DFT results

NaHg<sub>2</sub>TaBr<sub>6</sub> in Fm-3m was studied in r2SCAN+rVV10, where its V/N equals 31.4 Å3/atom.
Li<sub>3</sub>TaSe<sub>4</sub> in P-43m was studied in r2SCAN+rVV10, where its V/N equals 29.6 Å3/atom.